First-principles data

| Compound | Space group | System | experimental value | Theory | Remark | Work function [eV] |
|---|---|---|---|---|---|---|
| cubic BIr6Zr2 | Fm-3m | (111) face, 18.6 Å thick film | - | r2SCAN+SOC | - | 5.21 |
| RuAsSe | P21/c | (001) surface, 5.7 Å film | - | LDA | - | 5.19 |
| tetragonal Pt8Sn | I4/mmm | (110) face, 11.8 Å thick film | - | PBEsol | - | 5.61 |
| SrAu2AgAl2 | - | (11-20) film, about 9 Å thick, with Li for the outermost Ag | - | mBEEF | - | 4.01 |
| tetragonal Au2CuTi | P4/mmm | (110) face, 4.2 Å thick film | - | PBEsol | - | 4.52 |
| tetragonal Co4P2Zr | P42/mnm | (001) face, 3.5 Å thick film | - | r²SCAN | doubtful | 4.30 |
| La2AuGe | Fm-3m | (110) surface, 10.5 Å film | - | PBEsol | - | 2.88 |
| PdCuZnAl | - | (110) film, about 11 Å thick | - | BEEF-vdW | - | 4.91 |
| hexagonal AlSb2Sr6 | P-62m | (10-10) face, 14.9 Å thick film | - | BLYP | - | 0.84 |
| SrZrPd2 | P4/mmm | (110) surface, 4.8 Å film | - | r²SCAN | - | 2.85 |
| orthorhombic F4MgPd | Cmmm | (010) face, 10.0 Å thick film | - | HISS | - | 5.86 |
| tetragonal AlZnZr2 | I4/mmm | (100) face, 8.6 Å thick film | - | HSE06 | - | 3.80 |
| tetragonal CHf3N2Nb | I4mm | (100) face, 6.7 Å thick film | - | r²SCAN | - | 2.93 |
| orthorhombic Au2GaSn2 | Cmc21 | (010) face, 13.0 Å thick film | - | r2SCAN+rVV10 | - | 4.27 |
| VPd3 | - | (111) film, about 11 Å thick | - | r²SCAN | doubtful | 4.63 |
| W2C | P-31m | (11-20) surface, 5.2 Å film | W2C (phase not stated): work function 4.58 eV (Richardson constant 190 A/cm2K2) | r²SCAN | - | 3.93 |
| tetragonal RhV | P4/mmm | (110) face, 21.0 Å thick film | - | BEEF-vdW | - | 4.75 |
| orthorhombic Ge3Y2 | Immm | (001) face, 12.5 Å thick film | - | r2SCAN+SOC | - | 2.17 |
| Hf2Se6Ta | - | neutral Ta-on-Hf antisite in a sheet, 36 atoms/cell | - | PBEsol | - | 5.06 |
| UPS | P4/nmm | (100) surface, 14.8 Å film | - | r²SCAN | - | 3.78 |
| monoclinic Nb5V | C2/m | (100) face, 14.5 Å thick film | - | r2SCAN+SOC | - | 3.68 |
| tetragonal Cr3Si4 | I4/mmm | (110) face, 4.3 Å thick film | - | r2SCAN+rVV10 | - | 4.56 |
| monoclinic Ni2PdSn4 | C2/m | (001) face, 15.2 Å thick film | - | SG4 | - | 4.21 |
| monoclinic Co2Sc3Si4 | C2/m | (010) face, 7.8 Å thick film | - | r²SCAN | - | 4.26 |
| tetragonal IrSi2Y2 | P4/mbm | (100) face, 6.4 Å thick film | - | HSE06 | - | 3.45 |
| trigonal Al2ScSi2 | P-3m1 | (0001) face, 18.5 Å thick film | - | MS2 | - | 4.01 |
| ZrSi2-type hafnium digermanide | - | (100) face, 7.6 Å thick film | - | r²SCAN | - | 4.67 |
| hexagonal AsLaNZn | P63mc | (11-20) face, 4.0 Å thick film | - | LDA | - | 4.09 |
| Sc2Pt2In | P4/mbm | (100) surface, 11.3 Å film | - | PBEsol | - | 3.47 |
| LaIrAuGa2 | P4/nmm | (100) surface, 4.3 Å film | - | PBEsol | - | 3.26 |
| trigonal AgAu2SrZn2 | P-3m1 | (10-10) face, 3.9 Å thick film | - | HSE06 | - | 4.27 |
| monoclinic Ni6RhZr2 | C2/m | (001) face, 12.0 Å thick film | - | PBEsol | - | 4.92 |